* Sc2Bi2As3Br3 (C2/m), same cell size and shape as Sc2Bi2As3I3: PBE+D3(BJ) average nearest-neighbor distance 2.756 angstrom, Br-site bond distance averaged over the first neighbor shell 3.100 angstrom
* ordered Ge0.5Si0.5O2 (P21), +1.5% [001]/[010] shear strain: GGA-PBE average nearest-neighbor distance 1.673 angstrom, shortest bond length from Ge to its first coordination sphere 1.753 angstrom, d_max from Ge to its first coordination shell 1.770 angstrom
* TiTe2, isolated sheet, strained +3.6% along both in-plane axes: GGA-PBE average nearest-neighbor distance 2.806 angstrom, distance between the outermost atomic planes 3.371 angstrom, shortest bond length from Te to its first coordination sphere 2.806 angstrom, d_max from Te to its first coordination shell 2.806 angstrom
* PbGe3Si2N8 (Pm), -3.6% uniaxial strain along [010], other dimensions held: GGA-PBE average nearest-neighbor distance 1.804 angstrom, shortest bond length from Pb to its first coordination sphere 2.087 angstrom, d_max from Pb to its first coordination shell 2.167 angstrom
* AuCu3O2 (R-3m): GGA-PBEsol (remark: doubtful) average nearest-neighbor distance 1.888 angstrom, a 5.736 angstrom, cell length c 8.726 angstrom, mean distance between the gold site and the 2 closest atoms 2.089 angstrom
* CoZnTe2 (P-4m2), (001) plane strained biaxially by +3%, remaining dimensions unchanged: GGA-PBEsol average nearest-neighbor distance 2.571 angstrom, shortest bond length from Zn to its first coordination sphere 2.662 angstrom, d_max from Zn to its first coordination shell 2.662 angstrom
* CdZnSe2 (P3m1), on the lattice of MgZnSe2: GGA-PBEsol average nearest-neighbor distance 2.461 angstrom, mean distance between the cadmium site and the 4 closest atoms 2.573 angstrom
* InTe-I, +2.25% [001]/[100] shear strain: r²SCAN average nearest-neighbor distance 3.024 angstrom, shortest bond length from In to its first coordination sphere 2.830 angstrom, d_max from In to its first coordination shell 3.670 angstrom
* ZrSi7C8 (P3m1), same cell size and shape as GeSi7C8: GGA-PBE average nearest-neighbor distance 1.881 angstrom, mean distance between the zirconium site and the 4 closest atoms 2.098 angstrom
* ordered Cd0.25Zn0.75S (Pm), (100) plane strained biaxially by -2.4%, remaining dimensions unchanged: GGA-PBEsol average nearest-neighbor distance 2.307 angstrom, shortest bond length from Zn to its first coordination sphere 2.263 angstrom, d_max from Zn to its first coordination shell 2.315 angstrom
* TaRhTe4, isolated sheet: GGA-PBE average nearest-neighbor distance 2.704 angstrom, distance between the outermost atomic planes 4.011 angstrom, a 3.778 angstrom, b-axis lattice constant 12.65 angstrom, mean distance between the rhodium site and the 8 closest atoms 2.802 angstrom
* HfSn2Te3S2Se, isolated sheet, strained -1% along both in-plane axes: GGA-PBE average nearest-neighbor distance 2.676 angstrom, distance between the outermost atomic planes 3.612 angstrom, shortest bond length from Sn to its first coordination sphere 2.595 angstrom, d_max from Sn to its first coordination shell 3.044 angstrom
* Cu2ZnSnSe4 (I-42m), uniaxially strained by +1.6% along [100], zero transverse strain: r²SCAN average nearest-neighbor distance 2.451 angstrom, shortest bond length from Se to its first coordination sphere 2.421 angstrom, d_max from Se to its first coordination shell 2.597 angstrom
* LiCuAl2 (P-3m1), on the lattice of PdCuAl2: GGA-PBEsol average nearest-neighbor distance 2.460 angstrom, mean distance between the lithium site and the 8 closest atoms 2.628 angstrom
* PdAuSn2 (P-3m1), +1.5% uniaxial strain along [0001], other dimensions held: GGA-PBE average nearest-neighbor distance 2.818 angstrom, shortest bond length from Pd to its first coordination sphere 2.796 angstrom, d_max from Pd to its first coordination shell 2.882 angstrom
* SnO2 (P3221), same cell size and shape as TiO2: GGA-PBEsol average nearest-neighbor distance 1.954 angstrom, mean distance between the tin site and the 4 closest atoms 1.957 angstrom
* Ca2TiSiO6 (P4/mmm), uniaxially strained by -2.25% along [001], zero transverse strain: GGA-PBE average nearest-neighbor distance 1.971 angstrom, shortest bond length from Si to its first coordination sphere 1.772 angstrom, d_max from Si to its first coordination shell 1.863 angstrom
* In2GaAlSb4 (P-4m2), uniaxially strained by +3% along [001], zero transverse strain: r²SCAN average nearest-neighbor distance 2.749 angstrom, shortest bond length from Ga to its first coordination sphere 2.715 angstrom, d_max from Ga to its first coordination shell 2.715 angstrom
* CsSnBr2I (Amm2), +2% uniaxial strain along [001], other dimensions held: GGA-PBEsol average nearest-neighbor distance 3.172 angstrom, shortest bond length from Cs to its first coordination sphere 4.067 angstrom, d_max from Cs to its first coordination shell 4.250 angstrom
* tetragonal YOCl, +1.12% [001]/[100] shear strain: GGA-PBE average nearest-neighbor distance 2.524 angstrom, shortest bond length from O to its first coordination sphere 2.250 angstrom, d_max from O to its first coordination shell 2.252 angstrom
* Ni3In2Sb2 (C2/m), +1.5% [100]/[010] shear strain: GGA-PBE average nearest-neighbor distance 2.622 angstrom, shortest bond length from Ni to its first coordination sphere 2.620 angstrom, d_max from Ni to its first coordination shell 2.781 angstrom
* PbCdS2 (I4/mcm), same cell size and shape as PbHgS2: r²SCAN average nearest-neighbor distance 2.740 angstrom, mean distance between the cadmium site and the 4 closest atoms 2.595 angstrom
* Cd3Ga (R-3m): GGA-PBE (remark: doubtful) average nearest-neighbor distance 2.956 angstrom, a 3.319 angstrom, cell length c 27.49 angstrom
* Fe2ScIn3S8 (R-3m), +1.5% biaxial strain in the (0001) plane, other dimensions held: GGA-PBE average nearest-neighbor distance 2.443 angstrom, shortest bond length from S to its first coordination sphere 2.344 angstrom, d_max from S to its first coordination shell 2.687 angstrom
* Fe2Se3O9 (P63/m), uniaxially strained by +3% along [0001], zero transverse strain: r²SCAN (remark: not the ground state) average nearest-neighbor distance 1.739 angstrom, shortest bond length from Se to its first coordination sphere 1.698 angstrom, d_max from Se to its first coordination shell 1.736 angstrom
* Hf2Ti2N3 (R3m), same cell size and shape as Hf2Zr2N3: GGA-PBEsol average nearest-neighbor distance 2.208 angstrom, Ti-site bond distance averaged over the first neighbor shell 2.196 angstrom
* CsTlPb2F6 (R3), (0001) plane strained biaxially by +1%, remaining dimensions unchanged: GGA-PBE average nearest-neighbor distance 2.505 angstrom, shortest bond length from Cs to its first coordination sphere 3.083 angstrom, d_max from Cs to its first coordination shell 3.196 angstrom
* Cu6Zn (R-3m), (0001) plane strained biaxially by +3%, remaining dimensions unchanged: GGA-PBEsol average nearest-neighbor distance 2.551 angstrom, shortest bond length from Zn to its first coordination sphere 2.615 angstrom, d_max from Zn to its first coordination shell 2.629 angstrom
* CuFeCoAu (Pmm2), (001) plane strained biaxially by +1.6%, remaining dimensions unchanged: GGA-PBE average nearest-neighbor distance 2.554 angstrom, shortest bond length from Au to its first coordination sphere 2.709 angstrom, d_max from Au to its first coordination shell 3.074 angstrom
* BaC2 (I4/mmm), same cell size and shape as SrC2: GGA-PBE average nearest-neighbor distance 1.762 angstrom, mean distance between the barium site and the 10 closest atoms 2.944 angstrom
* ordered ZrSe0.5Te1.5 (P3m1), +4.5% [11-20]/[0001] shear strain: PBE+D3(BJ) average nearest-neighbor distance 2.811 angstrom, shortest bond length from Zr to its first coordination sphere 2.677 angstrom, d_max from Zr to its first coordination shell 2.914 angstrom
* rock-salt LiH, uniaxially strained by +3% along [110], zero transverse strain: GGA-PBE average nearest-neighbor distance 1.999 angstrom, shortest bond length from H to its first coordination sphere 1.999 angstrom, d_max from H to its first coordination shell 2.029 angstrom